DFT results

With r²SCAN, we obtain for an In atom (bonded to 5 O; to 6 O without the defect; 2.28 Å from the defect) at an O vacancy (charge +2; the missing O was bonded to 4 In; nearest metals In at 2.3 Å, In at 2.3 Å, In at 2.5 Å, In at 2.6 Å and Ga at 3.7 Å) in a-InGaZnO (In:Ga:Zn = 4:1:1) (remark: such values missed their lab check, which had only other elements; a learned potential made the glass) an indium-115 quadrupolar coupling C_Q of 173 MHz and a η (EFG) of 0.52.

With B2GP-PLYP-D3(BJ)//ωB97X-D3(BJ), we obtain for the gas-phase dissociative ionization e⁻ + InMe(NEt2) → InMe + NEt2⁺ (rearranged) + 2 e⁻ (remark: not checked against measurements) a thermochemical threshold at 0 K of 6.14 eV.

Calculations on the reaction Ru(tmm)(CO)3 → C7H5O3Ru* + H* (by C-H scission; Ru(tmm)(CO)3 = tricarbonyl(trimethylenemethane)ruthenium) at a full inhibitor layer of butanethiol (bound by BuSH → C4H9S* + ½ H2; 5.4 per nm²) on pristine Pt(111) (surface cell area 1.67 nm², p = 10 Pa) with transition-state theory on optB88-vdW//r2SCAN+rVV10 (remark: not checked against measurements; a surface atom is drawn up, over an unknown barrier; from a constrained structure, not a true saddle; with estimated vibrations) yield a log10 of the rate constant from the adsorbed state in s⁻¹ at 250 °C of -29.1.

With HSE06 on r2SCAN+rVV10 geometries, we obtain for perovskite SrTiO3 with 1 Ga for Ti and 1 F for O in 4 formula units (lowest arrangement found, stress-free, space group Pm) (remark: not checked against measurements) a computed energy gap of 3.43 eV.

Calculations on the reaction O-H* + HfCl4 → O-HfCl3* + HCl on OH-terminated amorphous HfO₂ (6.7 OH nm⁻²) (supercell area of 1.19 nm²) with ωB97M-V//r2SCAN+rVV10 (remark: not checked against measurements; one patch of a glass that a learned potential made) yield a ΔE_r for forming the adsorbed products from the non-interacting reactants of -1.85 eV, an overall reaction energy, separated reactants to separated products of -1.57 eV and an energy cost of desorbing the volatile by-product of 0.28 eV.

Calculations on an O atom (bonded to 3 In and 1 Zn; 2.83 Å from the defect) at an O vacancy holding two H (charge 0; as two H on metals; the missing O was bonded to 2 In, 1 Ga and 1 Zn; nearest metals Zn at 1.9 Å, In at 2.2 Å, Ga at 2.3 Å, In at 2.6 Å and Zn at 3.1 Å) in a-InGaZnO (In:Ga:Zn = 2:1:2) with r²SCAN (remark: such values missed their lab check; a learned potential made the glass; includes a lasting rearrangement of the glass) yield a ¹⁷O quadrupolar coupling constant C_Q of 3.09 MHz and a η (EFG) of 0.40.

With transition-state theory on optB88-vdW//r2SCAN+rVV10, we obtain for the reaction Ru(tmm)(CO)3 → C7H5O3Ru* + H* (by C-H scission; Ru(tmm)(CO)3 = tricarbonyl(trimethylenemethane)ruthenium) at a full inhibitor layer of butanal (bound by butanal → C4H7O* + ½ H2; 3.8 per nm²) on pristine Ru(0001) (surface cell area 1.57 nm², p = 10 Pa) (remark: not checked against measurements; assumes that the H is carried off; the inhibitors move aside, over an unknown barrier; with estimated vibrations) a log10 of the net rate per site in s⁻¹ at 150 °C, ignoring competing reactions of -5.1, a log10 of the net rate per site in s⁻¹ at 250 °C, ignoring competing reactions of -4.4 and a log10 of the net rate per site in s⁻¹ at 350 °C, ignoring competing reactions of -3.9.

With rev-vdW-DF2//r2SCAN+rVV10, we obtain for an inhibitor layer of 2,2,6,6-tetramethyl-3,5-heptanedione (enol) (bound by Hthd + NH2* → C11H19O2* + NH3) on amorphous Si3N4 with 4.3 NH2 and 4.3 NH per nm² (1.16 nm² cell) (remark: r2SCAN+rVV10 missed its lab check on layers' densities and losses; one patch of a glass that a learned potential made; the slab has a lower form; this layer may not form) an areal density at saturation (limit: no sites left, or further molecules bound more than 0.6 eV less strongly than the first) of 1.7 molecules per nm².

Calculations on the reaction [C2H5O]* + MoCl5 → Cl* + [C2H5O]MoCl4 at a full inhibitor layer of ethanol (bound by EtOH + OH* → C2H5O* + H2O; 3.4 per nm²) on a-MoO₃ surface (4.1 OH nm⁻²) representing the native oxide of molybdenum (supercell area of 1.46 nm²) with rev-vdW-DF2//r2SCAN+rVV10 (remark: not checked against measurements; one patch of a glass that a learned potential made) yield an overall reaction energy, separated reactants to separated products of -0.20 eV.

With rev-vdW-DF2, we obtain for I on Se's site in free-standing monolayer 2H-WSe2 (remark: not checked against measurements) a neutral-defect formation energy with μ_I and μ_Se from solid I and solid Se of 2.36 eV.

Calculations on the gas-phase reaction In(nPr)3 → InH(nPr)2 + propene with PBE0-D3(BJ) yield an absolute value of the TS imaginary frequency of 835 cm^-1, a r‡(C···H), breaking of 1.686 angstrom, a r‡(In···C), breaking of 2.383 angstrom and a r‡(In···H), forming of 1.876 angstrom.

With ωB97M-V//ωB97X-D3(BJ), we obtain for the gas-phase ion-pair formation e⁻ + ZnEt2 → ZnEt⁻ + C2H5⁺ + e⁻ (remark: not checked against measurements) a thermochemical threshold at 0 K of 10.02 eV.